Simulation summary

Ca2Pt2In in C2/c, +0.5% biaxial strain in the (100) plane
functional: r²SCAN+SOC
density of states within about 0.2 eV of the Fermi level: 0.337 states/eV per atom

chromium(II) chloride in #4
functional: rVV10
computed band gap: 0.82 eV